Calculations on a Ga atom (bonded to 5 O; 3.25 Å from the defect) at an O vacancy (charge 0; the missing O was bonded to 3 Ga; nearest metals Ga at 1.7 Å, Ga at 1.7 Å, Ga at 2.1 Å, Ga at 3.1 Å and Ga at 3.2 Å) in glassy Ga$_2$O$_3$ with DFT-r2SCAN (remark: not checked against measurements; a learned potential made the glass; with the core hole its sign may differ) yield a ΔE$_B$(Ga 1s, initial state) with respect to the pristine-film Ga average of -0.19 eV and an initial-state Ga 1s core-level shift (CLS) from the same atom's binding energy in the pristine structure of 0.08 eV.
With DFT-r2SCAN, we obtain for a Ga atom (bonded to 6 O; 3.61 Å from the defect) at an O vacancy holding two H (charge +2; as one H on metal and a hydroxyl; the missing O was bonded to 3 Ga; nearest metals Ga at 1.8 Å, Ga at 1.8 Å, Ga at 2.5 Å, Ga at 3.3 Å and Ga at 3.4 Å) in amorphous ternary oxide containing gallium and zinc in a mole ratio of 5 to 1 (remark: not checked against measurements; a learned potential made the glass; without the cell's charged background, about 0.2 eV higher per unit of positive charge; with the core hole its sign may differ) a ΔE$_B$(Ga 1s, initial state) with respect to the pristine-film Ga average of -0.10 eV and an initial-state Ga 1s core-level shift (CLS) from the same atom's binding energy in the pristine structure of 0.12 eV.
With DFT-r2SCAN, we obtain for a Ga atom (bonded to 5 O; 3.78 Å from the defect) at an O vacancy (charge 0; the missing O was bonded to 1 In and 2 Ga; nearest metals Ga at 1.6 Å, Ga at 1.6 Å, In at 2.3 Å, Ga at 3.5 Å and Ga at 3.8 Å) in amorphous In-Ga-Zn oxide (In:Ga:Zn = 2:3:1) (remark: not checked against measurements; a learned potential made the glass; with the core hole its sign may differ) a ΔE$_B$(Ga 1s, initial state) with respect to the pristine-film Ga average of 0.66 eV and an initial-state Ga 1s core-level shift (CLS) from the same atom's binding energy in the pristine structure of 0.16 eV.
Calculations on a Ga atom (neighbours O at 1.84, 1.86, 1.97 and 2.06 Å; H at 1.66 Å; nearest metal In at 3.20 Å; 1.66 Å from the defect) at an O vacancy with one H 3.9 Å away (charge -1; as H on metal; the missing O was bonded to 1 In, 2 Ga and 1 Zn; the metals nearest to the vacant site are Ga at 1.8 Å, In at 2.0 Å, In at 2.2 Å, Zn at 2.5 Å and In at 3.2 Å) in amorphous phase of In-Ga-Zn-O with 1:2:1 cation stoichiometry with DFT-r2SCAN (remark: not checked against measurements; a learned potential made the glass; the structure isn't a minimum in HSE06; metals trap two of the electrons, and in HSE06 such forms are almost never as stable as charge +1; without the cell's charged background, about 0.2 eV higher per unit of positive charge; with the core hole its sign may differ) yield a ΔE$_B$(Ga 1s, initial state) with respect to the pristine-film Ga average of -0.12 eV and an initial-state Ga 1s core-level shift (CLS) from the same atom's binding energy in the pristine structure of -0.24 eV.
Calculations on a Ga atom (bonded to 4 O; 3.63 Å from the defect) at an O vacancy (charge 0; the missing O was bonded to 2 Ga; nearest metals Ga at 1.6 Å, Ga at 1.7 Å, Ga at 2.6 Å, In at 3.3 Å and In at 3.5 Å) in amorphous ternary oxide containing indium and gallium in a mole ratio of 1 to 2 with DFT-r2SCAN (remark: not checked against measurements; a learned potential made the glass; with the core hole its sign may differ) yield a ΔE$_B$(Ga 1s, initial state) with respect to the pristine-film Ga average of 0.47 eV and an initial-state Ga 1s core-level shift (CLS) from the same atom's binding energy in the pristine structure of 0.12 eV.
Calculations on a Ga atom (bonded to 4 O; 2.89 Å from the defect) at an O vacancy holding one H (charge +1; as H on metal; the missing O was bonded to 2 Ga and 1 Zn; nearest metals Ga at 1.7 Å, Ga at 2.2 Å, Zn at 2.7 Å, Ga at 2.9 Å and Ga at 3.5 Å) in amorphous In-Ga-Zn oxide (In:Ga:Zn = 1:4:1) with DFT-r2SCAN (remark: not checked against measurements; a learned potential made the glass; without the cell's charged background, about 0.2 eV higher per unit of positive charge; with the core hole its sign may differ) yield a ΔE$_B$(Ga 1s, initial state) with respect to the pristine-film Ga average of -0.12 eV and an initial-state Ga 1s core-level shift (CLS) from the same atom's binding energy in the pristine structure of 0.09 eV.
With DFT-r2SCAN, we obtain for a Ga atom (bonded to 4 O; 2.92 Å from the defect) at interstitial H (charge -1; as H on metal; nearest metals Zn at 1.6 Å, Ga at 2.9 Å, In at 3.0 Å, Zn at 3.0 Å and In at 3.5 Å) in amorphous phase of In-Ga-Zn-O with 2:1:2 cation stoichiometry (remark: not checked against measurements; a learned potential made the glass; usually not the lowest form at this charge; without the cell's charged background, about 0.2 eV higher per unit of positive charge; with the core hole its sign may differ) a ΔE$_B$(Ga 1s, initial state) with respect to the pristine-film Ga average of 0.07 eV and an initial-state Ga 1s core-level shift (CLS) from the same atom's binding energy in the pristine structure of 0.09 eV.
With DFT-r2SCAN, we obtain for a Ga atom (bonded to 4 O; 2.49 Å from the defect) at interstitial H (charge +1; as a hydroxyl; nearest metals Ga at 2.4 Å, Ga at 2.5 Å, Ga at 2.5 Å, Ga at 2.6 Å and In at 3.2 Å) in amorphous ternary oxide containing indium and gallium in a mole ratio of 1 to 1 (remark: not checked against measurements; a learned potential made the glass; without the cell's charged background, about 0.2 eV higher per unit of positive charge; with the core hole its sign may differ) a ΔE$_B$(Ga 1s, initial state) with respect to the pristine-film Ga average of 0.14 eV and an initial-state Ga 1s core-level shift (CLS) from the same atom's binding energy in the pristine structure of 0.14 eV.
With DFT-r2SCAN, we obtain for a Ga atom (bonded to 6 O; 3.54 Å from the defect) at an O vacancy with one H 2.6 Å away (charge -1; as H on metal; the missing O was bonded to 1 In, 1 Ga and 1 Zn; the metals nearest to the vacant site are In at 1.5 Å, Ga at 1.6 Å, Ga at 2.6 Å, Ga at 3.5 Å and Ga at 3.6 Å) in glassy InGaZnO$_4$ (remark: not checked against measurements; a learned potential made the glass; the structure isn't a minimum in HSE06; metals trap two of the electrons, and in HSE06 such forms are almost never as stable as charge +1; without the cell's charged background, about 0.2 eV higher per unit of positive charge; with the core hole its sign may differ) a ΔE$_B$(Ga 1s, initial state) with respect to the pristine-film Ga average of -0.45 eV and an initial-state Ga 1s core-level shift (CLS) from the same atom's binding energy in the pristine structure of 0.00 eV.
Calculations on a Ga atom (bonded to 4 O; 3.93 Å from the defect) at an O vacancy with one H 4.1 Å away (charge -1; as H on metal; the missing O was bonded to 2 Ga and 1 Zn; the metals nearest to the vacant site are Zn at 1.3 Å, Ga at 1.4 Å, Ga at 2.5 Å, Ga at 3.3 Å and Ga at 3.7 Å) in amorphous ternary oxide containing gallium and zinc in a mole ratio of 2 to 1 with DFT-r2SCAN (remark: not checked against measurements; a learned potential made the glass; metals trap two of the electrons; includes a lasting rearrangement of the glass; without the cell's charged background, about 0.2 eV higher per unit of positive charge; with the core hole its sign may differ) yield a ΔE$_B$(Ga 1s, initial state) with respect to the pristine-film Ga average of -0.10 eV and an initial-state Ga 1s core-level shift (CLS) from the same atom's binding energy in the pristine structure of 0.06 eV.
With DFT-r2SCAN, we obtain for a Ga atom (with a share of the trapped electrons; neighbours O at 1.90, 2.07 and 2.23 Å; nearest metal Ga at 2.99 Å; 1.5 Å from the defect) at an O vacancy (charge 0; the missing O was bonded to 3 Ga; nearest metals Ga at 1.5 Å, Ga at 2.0 Å, Ga at 2.1 Å, In at 3.5 Å and Ga at 3.7 Å) in amorphous ternary oxide containing indium and gallium in a mole ratio of 1 to 5 (remark: not checked against measurements; a learned potential made the glass; with the core hole its sign may differ) a ΔE$_B$(Ga 1s, initial state) with respect to the pristine-film Ga average of -0.06 eV and an initial-state Ga 1s core-level shift (CLS) from the same atom's binding energy in the pristine structure of -0.36 eV.
Calculations on a Ga atom (with a share of the trapped electrons; neighbours O at 1.86, 1.88 and 1.89 Å; nearest metal In at 2.86 Å; 1.56 Å from the defect) at an O vacancy (charge 0; the missing O was bonded to 2 In and 1 Ga; nearest metals Ga at 1.6 Å, In at 1.9 Å, In at 2.6 Å, Ga at 3.1 Å and In at 3.6 Å) in amorphous ternary oxide containing indium and gallium in a mole ratio of 2 to 1 with DFT-r2SCAN (remark: not checked against measurements; a learned potential made the glass; with the core hole its sign may differ) yield a ΔE$_B$(Ga 1s, initial state) with respect to the pristine-film Ga average of 0.02 eV and an initial-state Ga 1s core-level shift (CLS) from the same atom's binding energy in the pristine structure of 0.32 eV.
Calculations on a Ga atom (bonded to 4 O; 2.96 Å from the defect) at interstitial H (charge -1; as a hydroxyl; nearest metals Zn at 2.5 Å, Ga at 2.5 Å, Zn at 2.6 Å, Ga at 2.7 Å and Zn at 2.8 Å) in amorphous ternary oxide containing gallium and zinc in a mole ratio of 1 to 2 with DFT-r2SCAN (remark: not checked against measurements; a learned potential made the glass; it may ionize in a larger cell; metals trap two of the electrons, and in HSE06 such forms are almost never as stable as charge +1; without the cell's charged background, about 0.2 eV higher per unit of positive charge; with the core hole its sign may differ) yield a ΔE$_B$(Ga 1s, initial state) with respect to the pristine-film Ga average of -0.04 eV and an initial-state Ga 1s core-level shift (CLS) from the same atom's binding energy in the pristine structure of -0.23 eV.
Calculations on a Ga atom (bonded to 4 O; 3.27 Å from the defect) at an O vacancy with one H 2.8 Å away (charge -1; as H on metal; the missing O was bonded to 4 In; the metals nearest to the vacant site are In at 1.7 Å, In at 2.0 Å, In at 2.2 Å, In at 2.4 Å and Ga at 3.4 Å) in amorphous phase of In-Ga-Zn-O with 3:2:1 cation stoichiometry with DFT-r2SCAN (remark: not checked against measurements; a learned potential made the glass; it may ionize in a larger cell; metals trap two of the electrons, and in HSE06 such forms are almost never as stable as charge +1; without the cell's charged background, about 0.2 eV higher per unit of positive charge; with the core hole its sign may differ) yield a ΔE$_B$(Ga 1s, initial state) with respect to the pristine-film Ga average of -0.26 eV and an initial-state Ga 1s core-level shift (CLS) from the same atom's binding energy in the pristine structure of -0.02 eV.
Calculations on a Ga atom (neighbours O at 1.85, 1.85 and 1.92 Å; H at 1.54 Å; nearest metal Ga at 3.08 Å; 1.54 Å from the defect) at an O vacancy holding two H (charge 0; as two H on metals; the missing O was bonded to 2 Ga and 1 Zn; nearest metals Ga at 1.7 Å, Ga at 2.9 Å, Ga at 3.1 Å, Zn at 3.6 Å and Ga at 3.7 Å) in amorphous ternary oxide containing gallium and zinc in a mole ratio of 1 to 1 with DFT-r2SCAN (remark: not checked against measurements; a learned potential made the glass; includes a lasting rearrangement of the glass; with the core hole its sign may differ) yield a ΔE$_B$(Ga 1s, initial state) with respect to the pristine-film Ga average of -0.12 eV and an initial-state Ga 1s core-level shift (CLS) from the same atom's binding energy in the pristine structure of -0.17 eV.
With DFT-r2SCAN, we obtain for a Ga atom (neighbours O at 1.82, 1.86 and 1.90 Å; H at 1.60 Å; nearest metal In at 2.97 Å; 1.6 Å from the defect) at an O vacancy holding one H (charge -1; as H on metal; the missing O was bonded to 2 In, 1 Ga and 1 Zn; nearest metals Ga at 2.1 Å, In at 2.2 Å, Zn at 2.2 Å, In at 2.4 Å and Zn at 3.2 Å) in amorphous In-Ga-Zn oxide (In:Ga:Zn = 1:3:2) (remark: not checked against measurements; a learned potential made the glass; it may ionize in a larger cell; metals trap two of the electrons, and in HSE06 such forms are almost never as stable as charge +1; without the cell's charged background, about 0.2 eV higher per unit of positive charge; with the core hole its sign may differ) a ΔE$_B$(Ga 1s, initial state) with respect to the pristine-film Ga average of 0.07 eV and an initial-state Ga 1s core-level shift (CLS) from the same atom's binding energy in the pristine structure of -0.12 eV.
With DFT-r2SCAN, we obtain for a Ga atom (bonded to 4 O; 3.11 Å from the defect) at an O vacancy with one H 2.3 Å away (charge -1; as H on metal; the missing O was bonded to 1 Ga and 3 Zn; the metals nearest to the vacant site are Zn at 1.3 Å, Ga at 1.5 Å, Zn at 2.0 Å, Zn at 2.4 Å and Zn at 3.5 Å) in amorphous Ga-Zn oxide (Ga:Zn = 1:5) (remark: not checked against measurements; a learned potential made the glass; metals trap two of the electrons, and in HSE06 such forms are almost never as stable as charge +1; without the cell's charged background, about 0.2 eV higher per unit of positive charge; with the core hole its sign may differ) a ΔE$_B$(Ga 1s, initial state) with respect to the pristine-film Ga average of -0.04 eV and an initial-state Ga 1s core-level shift (CLS) from the same atom's binding energy in the pristine structure of 0.11 eV.